Calculated properties

Ir2Si in Pnma, (010)-oriented surface, 8.0-Å-thick slab by DFT-HSE06 (remark: doubtful: it includes the strain energy of another functional's geometry) → γ_surf 2.62 J/m²
InGaSb2 in I-42d, Al substituting for In, 1 in 8 by r2SCAN+rVV10 → substitution energy -0.02 eV